DFT results

CCSD(T)//ωB97X-D3(BJ) predicts that the RuS + S⁺ + 2e⁻ channel in the electron ionization of gas-phase RuS2 (remark: not checked against measurements; some of this molecule's thresholds have a large triples correction; a ground state's spin is unsure) has a thermochemical reaction threshold ΔE(0 K) of 14.10 eV.